First-principles data

| compound | system | functional | remark | result |
|---|---|---|---|---|
| diffusion of the Al self-interstitial along the Σ5 (310)[001] symmetric tilt grain boundary in θ-CuAl2 | - | RPBE | not checked against measurements; may depend on the cell's width; the defect's lowest form includes an antisite, and might come apart | minimum migration barrier over directions, relative to the bulk value 0.15 eV; migration barrier in the easiest direction minus the bulk's, plus the segregation energy -0.72 eV |
| gas-phase reaction Sc(NMe2)3 → ScH(NMe2)2 + MeN=CH2 | - | PBE0-D3(BJ) | not checked against measurements; the saddle lies below the separated products | one-step enthalpic barrier at 298 K 115.7 kJ mol⁻¹; entropy of activation at 298 K and 1 bar (one step) 7 J/(mol K) |
| RP-phase Sr5Ti4O13 | (001) film clamped to the lattice of SrVO3, space group Ccce | DD-PBE0 on r2SCAN+rVV10 geometries | not checked against measurements | computed band gap 3.6 eV |
| same-plane divacancy V_2Se in freestanding 1L-SnSe (puckered phase) | - | r2SCAN+rVV10 + spin-orbit coupling | an unsure charge correction; such values missed their lab check | (2+/+) charge transition level above the VBM 0.17 eV; (2+/+) charge transition level below the CBM 1.13 eV; (+2/+1) transition level referenced to vacuum -4.47 eV; (0/2-) charge transition level above the VBM 0.97 eV; (0/2-) charge transition level below the CBM 0.33 eV; (0/-2) transition level referenced to vacuum -3.68 eV |
| bare Ir(111) | C atom (bonded to 3 F, and to Ir of the surface) of intact adsorbed CF3, coverage 0.98 per nm² | r2SCAN ΔSCF on r2SCAN+rVV10 geometries | its lab check passed, but had no case like this | C 1s core-level binding energy (CLBE, Fermi-level reference, aligned to one measured peak) 289.28 eV |
| amorphous Al2O3 with 7.2×10¹⁴ OH/cm² | Mo(CO)6 adsorbed on a full inhibitor layer of benzotriazole (bound by benzotriazole + OH* → C6H4N3* + H2O; 3.6 per nm²), less one molecule per cell,, 1.11 nm² surface unit cell | transition-state theory on HSE06-D3(BJ)//r2SCAN+rVV10 | not checked against measurements; one patch of a glass that a learned potential made; the slab has a lower form; with estimated vibrations | Arrhenius activation energy for molecular desorption (250 °C) 0.61 eV; 150 °C rate constant for desorption as the intact molecule, as log10(k/s⁻¹) 9.1; 250 °C rate constant for desorption as the intact molecule, as log10(k/s⁻¹) 10.5; 350 °C rate constant for desorption as the intact molecule, as log10(k/s⁻¹) 11.5 |
| amorphous mixed oxide of indium, gallium and zinc in the atomic proportions 2:3:1 | O atom (bonded to 1 In and 2 Ga at 1.85 to 2.09 Å), non-defective cell, melt-quench realization 2 | LAK on r2SCAN geometries | such values missed their lab check; a learned potential made the glass | ¹⁷O quadrupolar coupling constant C_Q 4.70 MHz |
| amorphous InGaZnO4 quenched at 3 K/ps | O atom (neighbours Ga at 1.91 Å (which has 5 O), In at 2.07 Å (5 O), In at 2.12 Å (5 O); 2.42 Å from the defect) at an O vacancy (charge +2; the missing O was bonded to 3 In and 1 Zn; nearest metals In at 2.2 Å, In at 2.3 Å, In at 2.6 Å, Zn at 2.7 Å and Ga at 3.1 Å) | LAK on r2SCAN geometries | such values missed their lab check; a learned potential made the glass | ¹⁷O quadrupolar coupling constant C_Q 6.00 MHz; EFG asymmetry parameter η 0.16 |
| perovskite (SrTiO3)_4 containing 1 substitutional Ba at Sr positions | (111) film at 0% biaxial strain, space group Pm, pseudocubic axes a ≤ b ≤ c | DFT (LDA) | not checked against measurements; for one orientation of the dopants; the cell is polar, so this may be a frozen ferroelectric's response; its symmetry isn't settled; omits the quantum motion that keeps real SrTiO3 non-polar; includes local shifts around the defects | ionic polarisation (point-charge model, formal valences) 9.5 μC/cm² |
| Na2Si2O5 glass | reaction Si-O + H2O → Si-OH + H-O of one molecule with one Si-O bond, one representative site: d(Si–O) = 1.63 Å, attacked Si neighbors 4 O, leaving O neighbors 2 Si + 1 Na, ∠Si–O–X = 117°, 122° from this bond | PBE0-D3(BJ) on r2SCAN+rVV10 geometries | barely checked against measurements; a learned potential made the glass; other bonds change too; probably about 0.2 eV too low, to judge by coupled cluster on molecules; the search is unsure in glasses with a metal; the highest of 2 saddles; includes the molecule's move from another atom, where it may react more easily; a higher saddle may lie on the way | activation energy relative to the molecule's lowest-energy state next to the bond 2.17 eV |
| isolated slab with 8 metal-atom layers built from bulk P21/c ZrO2 in the (110) orientation | double-sided NH3 adsorption, 3 per side per 39 Å² cell | one-shot HSE06 on r2SCAN+rVV10 orbitals and geometries | not checked against measurements | surface energy (mean of both faces, relative to the crystal and free NH3 at 0 K) 0.3 J/m2; E_rel w.r.t. monoclinic P21/c bulk and NH3(g) at 0 K 102.6 meV per cation; integral adsorption energy per NH3, starting from the uncovered film (negative for exothermic uptake) -0.827 eV |
| dissociation step H2(a) → 2 H(a) over Rh(111) with a Cp ligand density of 2.5 nm⁻² | 1.57 nm² surface supercell | r2SCAN+rVV10//rev-vdW-DF2 | the same calculation in rev-vdW-DF2 missed its lab check on clean surfaces' barriers; an adsorbed state may be short-lived; the slab's lower magnetic state isn't used; the top lies below the separated reactants or products | activation barrier relative to the adsorbed reactant -0.01 eV |
| surface reaction SiBr3_ads → SiBr2_ads + Br_ads on single-crystal Mo(110) | - | harmonic transition-state theory on optB88-vdW//rev-vdW-DF2 | the same calculation in rev-vdW-DF2 missed its lab check on barriers; the saddle is mainly another motion than the bond's breaking; further bonds break past the saddle | 200 °C forward rate constant, log10(k/s⁻¹) 11.9; 300 °C forward rate constant, log10(k/s⁻¹) 12.0; 400 °C forward rate constant, log10(k/s⁻¹) 12.0; log10 kb (s⁻¹ per site, unit coverages) at 300 °C -3.7 |
| gas-phase ion-pair process e⁻ + Hf(NCO)4 → Hf(NCO)3⁺ + NCO⁻ + e⁻ | - | B2GP-PLYP-D3(BJ)//ωB97X-D3(BJ) | not checked against measurements | 0 K thermochemical limit for the reaction 9.30 eV |
| polar orthorhombic (Pca21) HfO2 with Ca on 3.12% of the cation sites and compensating vacancies on 1.56% of the O sites | (001) film at -1% biaxial strain, one quasi-random Hf31CaO63 cell | r2SCAN+rVV10 | - | mean qB(Ca) 1.57 e; mean qB(Hf) 2.72 e; mean qB(O) -1.37 e |
| amorphous SiO2 with 4.1 OH per nm², carrying the product of O-H* + MoCp2H2 → O-MoH(C5H5)2* + H2 | reaction MoH(C5H5)2* + H2 → MoH2(C5H5)2* + H* (with that H on an atom that held the fragment), 1.45 nm² periodic slab, gas held at 10 Pa | transition-state theory on ωB97M-V//r2SCAN+rVV10 | not checked against measurements; a by-product's leaving isn't counted; a product has no bond to the surface, and might desorb; an approximate top, which may be no true saddle; one patch of a glass that a learned potential made; other bonds change too; the precursor's own reaction is doubtful; the product can fall back, so it assumes a further step that takes 1 s; the slab has a lower form | log₁₀ of the net reaction rate per surface site (s⁻¹) at 150 °C, side reactions ignored -10.7; log₁₀ of the net reaction rate per surface site (s⁻¹) at 250 °C, side reactions ignored -9.0; log₁₀ of the net reaction rate per surface site (s⁻¹) at 350 °C, side reactions ignored -9.2; log₁₀ of the net reaction rate per surface site (s⁻¹) at 450 °C, side reactions ignored -9.5 |
| unpassivated, adsorbate-free p(2x2) Ge(100) with asymmetric surface dimers | PCl3 adsorbed, 1.28 nm² surface unit cell | transition-state theory on HSE06-D3(BJ)//r2SCAN+rVV10 | not checked against measurements | Arrhenius activation energy for molecular desorption (250 °C) 0.98 eV; 150 °C rate constant for desorption as the intact molecule, as log10(k/s⁻¹) 5.0; 250 °C rate constant for desorption as the intact molecule, as log10(k/s⁻¹) 7.2; 350 °C rate constant for desorption as the intact molecule, as log10(k/s⁻¹) 8.7; 450 °C rate constant for desorption as the intact molecule, as log10(k/s⁻¹) 9.8 |
| hydrolytic cleavage of the Si–H bond in SiH2F-H in liquid water | pure water, 3 explicit water molecules added, via the associative pathway | DLPNO-CCSD(T)/CBS//B3LYP-D4 plus ωB97M-V/SMD solvation | this method missed its lab check; in ωB97M-V/SMD it lies below a neighboring minimum, so is no barrier from that side | Gibbs free energy of TS2 (2 H transfers) relative to the separated reactants at 25 °C 75.0 kJ mol⁻¹ |
| zinc blende Si0.5Ge0.5 | interstitial silicon (Si_i), an ordered alloy, charge -1, spin 1/2, about C1 symmetry, nucleus: Si with 4 Si at 2.35 to 2.46 Å and 1 Ge at 2.53 Å, part of the defect, 2.53 Å from the atom with the most spin | DFT-HSE06 | the state is in doubt; probably depends on the cell's size; the isotropic part lacks core polarization | A_iso(²⁹Si) 27.2 MHz; axial spin-dipolar term b of the ²⁹Si A-tensor (A∥ = a_iso + 2b) 0.73 MHz |
| gas-phase dissociative electron attachment e⁻ + Mo(iPr)F5 → MoF5⁻ + iPr | - | PBE0-D3(BJ)//ωB97X-D3(BJ) | not checked against measurements | 0 K thermochemical limit for the reaction -2.18 eV |
| gaseous OSiMe3⁻ | singlet, anion of: trimethylsiloxyl radical | ωB97X-D3(BJ) | - | C-H bond distance 1.104 Å; Si-C bond distance 1.916 Å; r(Si-O) 1.567 Å |
| Ru(0001), with a full layer of H in fcc hollows | N atom (in C6H19N2Si, which has no bond to the surface; bonded to H, 2 C and Si) of reacted SiMe2(NMe2)2 (turned into C6H19N2Si (with H from the slab, with no bond to the surface)), coverage 0.99 per nm² | r2SCAN on r2SCAN+rVV10 geometries | other products may be lower; the hole is probably overscreened in this small cell; a charge-transfer final state, so the main line may lie higher | Bader charge of N with the core hole (hole charge included) -1.34 e; increase in the adsorbate's Bader electron population with the core hole (an overestimate of the charge transfer) 0.50 |
| solid Al(NMe3)2Cl3 | molecular crystal, orthorhombic, sp. gr. Pnma, 4 f.u. per unit cell | r2SCAN+rVV10//rev-vdW-DF2 | the same calculation in rev-vdW-DF2 missed its lab check on differences between like compounds | E_sub (no ZPE or thermal corrections) 102.2 kJ mol⁻¹; sublimation enthalpy at 298 K, estimated as the static lattice energy magnitude minus 2RT 97.2 kJ mol⁻¹ |
| CsCl-type ScAl(110) carrying a lone N adsorbate in every surface cell | slab cell with in-plane area A = 128 Å^2 | DFT-r2SCAN | the bare face reconstructs in this cell | mean Al-N nearest-neighbour distance for bonds between added atoms and the substrate 1.99 Å; mean Sc-N nearest-neighbour distance for bonds between added atoms and the substrate 2.13 Å |